| Crystal | Space group | Functional | Volume per atom [Å^3/atom] |
|---|---|---|---|
| IrCuAs2I2 | P21/c | PBE+D3(BJ) | 21 |